Calculations on TlInB2O6 (R-3) with PBEsol yield a calculated electronic band gap of 1.69 eV.

Calculations on In6AlGaSb8 (Amm2) with TPSS yield a calculated electronic band gap of 0.00 eV.

Calculations on Y2ScAlO6 (C2/m) with HSE06 yield a calculated electronic band gap of 5.89 eV.

Calculations on Ti5In2 (C2/m) (ε_[001] = -1%, uniaxial) with r²SCAN yield a calculated electronic band gap of 0.00 eV.